Simulation summary

DFT-r2SCAN gives CaP6N12H4 (Cmce) a rms displacement at 298 K (N, a) of 0.081 Å, a rms displacement at 298 K (N, b) of 0.075 Å, a rms displacement at 298 K (N, c) of 0.077 Å, a rms displacement at 298 K (H, a) of 0.117 Å, a rms displacement at 298 K (H, b) of 0.229 Å and a rms displacement at 298 K (H, c) of 0.131 Å.
DFT-r2SCAN gives ZnPtIrO6 (P-31c) a rms displacement at 298 K (Zn, c) of 0.096 Å, a rms displacement at 298 K (Zn, perpendicular to c) of 0.085 Å, a rms displacement at 298 K (Pt, c) of 0.072 Å, a rms displacement at 298 K (Pt, perpendicular to c) of 0.055 Å, a rms displacement at 298 K (Ir, c) of 0.073 Å and a rms displacement at 298 K (Ir, perpendicular to c) of 0.055 Å.
DFT-r2SCAN gives Ti6CN2 (P4_2/mnm) a rms displacement at 298 K (Ti, c) of 0.056 Å, a rms displacement at 298 K (Ti, perpendicular to c) of 0.060 Å, a rms displacement at 298 K (C, c) of 0.059 Å, a rms displacement at 298 K (C, perpendicular to c) of 0.065 Å, a rms displacement at 298 K (N, c) of 0.058 Å and a rms displacement at 298 K (N, perpendicular to c) of 0.062 Å.
DFT-r2SCAN gives CaCuSF (P4/nmm) a rms displacement at 298 K (Ca, c) of 0.092 Å, a rms displacement at 298 K (Ca, perpendicular to c) of 0.087 Å, a rms displacement at 298 K (Cu, c) of 0.132 Å, a rms displacement at 298 K (Cu, perpendicular to c) of 0.130 Å, a rms displacement at 298 K (S, c) of 0.090 Å and a rms displacement at 298 K (S, perpendicular to c) of 0.089 Å.
DFT-r2SCAN predicts that ZrRhSn (P-62c) has a rms displacement at 298 K (Zr, c) of 0.075 Å, a rms displacement at 298 K (Zr, perpendicular to c) of 0.079 Å, a rms displacement at 298 K (Rh, c) of 0.086 Å, a rms displacement at 298 K (Rh, perpendicular to c) of 0.071 Å, a rms displacement at 298 K (Sn, c) of 0.077 Å and a rms displacement at 298 K (Sn, perpendicular to c) of 0.071 Å.
DFT-r2SCAN gives Er2SiO4S (Cmce) a rms displacement at 298 K (O, a) of 0.083 Å, a rms displacement at 298 K (O, b) of 0.079 Å, a rms displacement at 298 K (O, c) of 0.078 Å, a rms displacement at 298 K (S, a) of 0.072 Å, a rms displacement at 298 K (S, b) of 0.078 Å and a rms displacement at 298 K (S, c) of 0.081 Å.
DFT-r2SCAN gives Mg5CdO6 (C2/m) a rms displacement at 298 K (O, a) of 0.068 Å, a rms displacement at 298 K (O, b) of 0.068 Å and a rms displacement at 298 K (O, c) of 0.068 Å.
DFT-r2SCAN predicts that calcite-type CdCO3 has a rms displacement at 298 K (Cd, c) of 0.091 Å, a rms displacement at 298 K (Cd, perpendicular to c) of 0.087 Å, a rms displacement at 298 K (C, c) of 0.094 Å, a rms displacement at 298 K (C, perpendicular to c) of 0.083 Å, a rms displacement at 298 K (O, c) of 0.124 Å and a rms displacement at 298 K (O, perpendicular to c) of 0.098 Å.
r²SCAN+U predicts that inverse weberite MnFeF5·2H2O has a rms displacement at 298 K (F, a) of 0.112 Å, a rms displacement at 298 K (F, b) of 0.131 Å and a rms displacement at 298 K (F, c) of 0.139 Å.
DFT-r2SCAN gives Na6MnS4 (P6_3mc) a rms displacement at 298 K (Na, c) of 0.155 Å, a rms displacement at 298 K (Na, perpendicular to c) of 0.149 Å, a rms displacement at 298 K (Mn, c) of 0.114 Å, a rms displacement at 298 K (Mn, perpendicular to c) of 0.109 Å, a rms displacement at 298 K (S, c) of 0.125 Å and a rms displacement at 298 K (S, perpendicular to c) of 0.122 Å.
DFT-r2SCAN predicts that HfTi2Pd4Sb4 (I-42m) has a rms displacement at 298 K (Hf, c) of 0.070 Å, a rms displacement at 298 K (Hf, perpendicular to c) of 0.070 Å, a rms displacement at 298 K (Ti, c) of 0.078 Å, a rms displacement at 298 K (Ti, perpendicular to c) of 0.077 Å, a rms displacement at 298 K (Pd, c) of 0.080 Å and a rms displacement at 298 K (Pd, perpendicular to c) of 0.079 Å.
DFT-r2SCAN gives Sc4GeSe3 (I4/mmm) a rms displacement at 298 K (Sc, c) of 0.089 Å, a rms displacement at 298 K (Sc, perpendicular to c) of 0.088 Å, a rms displacement at 298 K (Ge, c) of 0.078 Å, a rms displacement at 298 K (Ge, perpendicular to c) of 0.074 Å, a rms displacement at 298 K (Se, c) of 0.081 Å and a rms displacement at 298 K (Se, perpendicular to c) of 0.077 Å.
DFT-r2SCAN gives BiCu3S4 (I-42m) a rms displacement at 298 K (Bi, c) of 0.119 Å, a rms displacement at 298 K (Bi, perpendicular to c) of 0.114 Å, a rms displacement at 298 K (Cu, c) of 0.125 Å, a rms displacement at 298 K (Cu, perpendicular to c) of 0.124 Å, a rms displacement at 298 K (S, c) of 0.116 Å and a rms displacement at 298 K (S, perpendicular to c) of 0.117 Å.
r²SCAN+rVV10 gives Ba2SrGa2As4 (C2/m) a rms displacement at 298 K (Ba, a) of 0.111 Å, a rms displacement at 298 K (Ba, b) of 0.110 Å, a rms displacement at 298 K (Ba, c) of 0.116 Å, a rms displacement at 298 K (Sr, a) of 0.101 Å, a rms displacement at 298 K (Sr, b) of 0.095 Å and a rms displacement at 298 K (Sr, c) of 0.101 Å.
r²SCAN+U gives TlMnF4 (C2/c) a rms displacement at 298 K (Tl, a) of 0.164 Å, a rms displacement at 298 K (Tl, b) of 0.140 Å, a rms displacement at 298 K (Tl, c) of 0.184 Å, a rms displacement at 298 K (Mn, a) of 0.099 Å, a rms displacement at 298 K (Mn, b) of 0.092 Å and a rms displacement at 298 K (Mn, c) of 0.095 Å.
DFT-r2SCAN gives Zn3ScAlO6 (R3m) a rms displacement at 298 K (Zn, c) of 0.076 Å, a rms displacement at 298 K (Zn, perpendicular to c) of 0.081 Å, a rms displacement at 298 K (Sc, c) of 0.080 Å, a rms displacement at 298 K (Sc, perpendicular to c) of 0.062 Å, a rms displacement at 298 K (Al, c) of 0.067 Å and a rms displacement at 298 K (Al, perpendicular to c) of 0.063 Å.